Simulation summary

Compound, Symmetry, System, Theory, Remark, Result
barium aluminum tin oxide (Ba₃Al₂SnO₉), "P3̄m1, no. 164", -, MACE-MPA-0 (machine-learned potential), -, bulk modulus B0 130 GPa
strontium niobium nitride (Sr₂NbN₃), "C2/c, no. 15", "Si_N defect (site 3 of 4), 1 of 12 replaced", r²SCAN, -, energy of substitution 3.66 eV
GaAl₂N₂P, "P3m1, no. 156", -, BEEF-vdW, -, density of electronic states g(E) within roughly 0.2 eV on either side of the Fermi level 0.067 states/eV per atom
InSnSe3, -, sheet, LDA, -, electron affinity 5.18 eV
Ca2AgTeO6, P1, "F substituting for O (site 4 of 6), 1 in 18", PBEsol, -, density of electronic states g(E) within roughly 0.4 eV on either side of the Fermi level 0.308 states/eV per atom
Ru4Ir, R-3m, "(10-11) surface, 9.2 Å film", LDA, doubtful: it includes the strain energy of another functional's geometry, E_surf 3.77 J m-2
yttrium tungsten oxide (Y₃WO₇), "C222₁, no. 20", "Se_O defect (site 2 of 5), 1 of 28 replaced", HSE06, doubtful: it includes the strain energy of another functional's geometry, energy of substitution 4.80 eV
3R-InSe, -, "Au_In defect (site 2 of 2), Au doping level: 25%", r²SCAN, -, total spin magnetic moment of the cell 0.000 μ_B; max. atomic spin moment ms 0.000 μ_B
ordered MgPb₂S₂.₅Se₀.₅, "Pmm2, no. 25", "F_S defect (site 3 of 5), 1 of 20 replaced", r²SCAN, -, unit-cell parameter a 3.926 Å; lattice constant b 5.903 Å; c-axis lattice parameter 12.50 Å; avg. dopant–NN distance (6 neighbors) 2.902 Å; relative change in mean atomic volume -0.719 %
yttrium iron arsenide (YFe₄As₂), "P4₂/mnm, no. 136", "P_As defect, 1 of 8 replaced", r²SCAN, -, density of electronic states g(E) within roughly 0.4 eV on either side of the Fermi level 0.467 states/eV per atom; spin polarisation in the vicinity of the Fermi level -52.52 %; total spin magnetic moment of the cell 41.97 μ_B; max. atomic spin moment ms 2.819 μ_B
InGa6P3Sb4, Cm, -, HSE06, -, calculated energy gap between occupied and unoccupied states 0.049 eV
bismuth platinum oxide (Bi₂Pt₂O₇), "Fd3̄m, no. 227", "Cd_Bi defect, 1 of 8 replaced", HSE06, -, calculated maximum gap around the Fermi energy 1.942 eV; calculated energy gap between occupied and unoccupied states 0.000 eV
Ca₂CdPAs, "Cmc2₁, no. 36", -, PBEsol, -, bulk modulus B0 51 GPa
zinc-blende GaSb, F-43m, "neutral H interstitial, 32-atom cell", PBEsol, doubtful, total spin magnetic moment of the cell 0.168 μ_B; max. atomic spin moment ms 0.020 μ_B
TlF3, Pnma, "(010) surface, 10.6 Å film", HSE06, -, calculated lowest direct bandgap 3.526 eV
Pb₃SeTe₂, "C2/c, no. 15", "(010) surface plane, 20.2-Å-thick slab", r²SCAN, -, average nearest-neighbour interatomic distance 3.055 Å; separation of the film's two opposite outermost atomic planes 18.53 Å; closest atom–atom distance 2.908 Å